DFT results

GGA-PBEsol run on ordered W₀.₅Mo₀.₅Si₂ in P2, (001) biaxial strain, ε = +1.5% finished: average volume per atom = 13.5 Å3/atom
GGA-PBE run on In₅N₂Sb₃ in I-4m2, (001) biaxial strain, ε = -0.8% finished: strain along the (001) plane normal = 1.206 %
r2SCAN meta-GGA run on beta-GaAlO3 in C2/m (remark: doubtful: it includes the strain energy of another functional's geometry) finished: enthalpy of formation = -2.73 eV atom⁻¹
BLYP run on ZrNb₂N₃ in Immm, (100) biaxial strain, ε = -1.2% finished: average volume per atom = 11.6 Å3/atom
DFT-LDA run on VTiSi in F-43m finished: net magnetic moment μ = 1.03 Bohr magnetons per atom
GGA-PBE run on TaSi in P6₃/mmc finished: average volume per atom = 20.9 Å3/atom
PET-OMat-S (machine-learned potential) run on FePO₄ in Cmcm, +2% biaxial strain parallel to (001), zero out-of-plane strain finished: total energy per atom referenced to zero strain = 8.296 meV per atom, mean in-plane stress σ∥ (positive = tensile) = 5.606 GPa
PBE0@PBE run on cubic LaAlO₃, -1.5% uniaxial deformation along [110] finished: calculated Eg (direct) = 5.878 eV; vs experiment: unstrained LaAlO3 (perovskite, R-3c): band gap 5.6 eV
GGA-PBEsol run on PdAu in R-3m, +2.4% biaxial strain in the (0001) plane, other dimensions held finished: calculated energy band gap = 0.00 eV
PBE+U run on SrMnGa₄O₈ in Imm2 finished: net magnetic moment μ = 0.36 Bohr magnetons per atom
GGA-PBE run on hexagonal BN, +0.75% [11-20]/[1-100] shear strain finished: calculated energy band gap = 3.50 eV; vs experiment: unstrained BN (h-BN, P63/mmc): band gap 5.9 eV (approximate)
GGA-PBE run on SnO₂, atomically thin sheet finished: calculated Eg (direct) = 2.680 eV
PBE+D3(BJ) run on CaCdCl₄ in P2/m finished: enthalpy of formation = -1.87 eV atom⁻¹
GGA-PBE run on HfTi₃AlN₃ in P-3m1, +1% axial strain along [0001] at fixed cross-section finished: total energy per atom referenced to zero strain = 1.257 meV per atom, σ_uniaxial (tensile > 0) = 3.308 GPa
GGA-PBE run on ordered Hf₀.₅Zr₀.₅GeO₄ in C222 finished: softest optical mode frequency at q = 0 (negative if unstable) = 106.9 cm⁻¹
r2SCAN meta-GGA run on LaYPt₄Si₄ in Cmmm, +0.5% uniaxial deformation along [100] finished: unit cell dimension a = 6.084 angstrom, b = 9.932 angstrom, lattice constant c = 6.024 angstrom, ρ = 10.22 g/cm3, avg. NN distance rNN = 2.584 angstrom, shortest Pt–neighbor distance in the first coordination shell = 2.405 angstrom